DFT results

## CdHgSe2 [I-42d]
vdW-DF3-opt2 results
computed band gap: 0.00 eV

## Cu2ZrCl6 [R3, no. 146]
HSE06+D3(BJ) results
computed band gap: 3.16 eV

## Ir5Al4Ge [P4/mmm, no. 123], under uniaxial strain of +1% in the [110] direction
HSE results
computed band gap: 0.00 eV

## ZrTa2GaC2 [P63mc, no. 186]
HISS results
computed band gap: 0.00 eV

## Cs3LuBrCl5 [P1, no. 1]
HISS results
computed band gap: 6.51 eV

## Ag2CuGeTe4 [I-42m, no. 121]
r²SCAN results
computed band gap: 0.00 eV

## BiGaF6 [R-3, no. 148], fixed BiInF6 cell
DD-r²SCANH+SOC results
remark: doubtful: a control may not isolate what it is meant to, or may not be quite as described
computed band gap: 7.88 eV

## In4SSe3Te2 [R3m, no. 160], fixed Sb4SSe3Te2 cell
HSE06+D3(BJ) results
computed band gap: 0.00 eV

## CaPd2PGe [I4mm, no. 107]
HSE results
computed band gap: 0.00 eV

## VCo3Al2 [P4/mmm], on the lattice of ZrCo3Al2
rVV10 results
computed band gap: 0.00 eV

## La3In2Ga [P-3m1]
GGA-PBEsol results
computed band gap: 0.00 eV

## BaSrCuZn [R3m, no. 160], fixed BaSrPtZn cell
HSE12+SOC results
computed band gap: 0.00 eV

## rhombohedral Sb2Te3 [R-3m], +1.6% uniaxial strain along [1-100]
rVV10 results
computed band gap: 0.00 eV
experiment: unstrained Sb2Te3 (rhombohedral, R-3m): band gap = 0.3 eV

## Fe2Pd3Cu [P4/mmm, no. 123]
PBEsol+DMFT results
computed band gap: 0.00 eV

## Al6PAs4Sb [P3m1, no. 156], fixed Ga6PAs4Sb cell
HISS results
computed band gap: 1.42 eV

## Rb2Au2HfS4 [C222], on the lattice of Rb2Ag2HfS4
HSE results
computed band gap: 1.78 eV

## ScNb3Zr2 [P-62m], on the lattice of ScHf3Zr2
GGA-PBEsol results
computed band gap: 0.00 eV

## monoclinic NbTe2 [C2/m, no. 12]
HSE06+D3(BJ) results
computed band gap: 0.00 eV
experiment: band gap = 0 eV (a metal, no gap)

## TaTi2MoCo2 [Fmm2, no. 42]
HSE results
computed band gap: 0.00 eV

## HgCd4STe4 [R3m, no. 160], +0.8% isotropic strain within the (0001) plane
GGA-PBEsol results
computed band gap: 0.00 eV

## SrSnSSe [P4/mmm, no. 123], fixed SrPbSSe cell
vdW-DF results
computed band gap: 0.62 eV

## NbWRuC [P-6m2]
GGA-PBEsol results
computed band gap: 0.00 eV

## NiPtGeO6 [Cm]
evGW0@r²SCAN results
computed band gap: 2.53 eV

## CsYTlInI6 [R3, no. 146]
r²SCAN+SOC results
computed band gap: 2.58 eV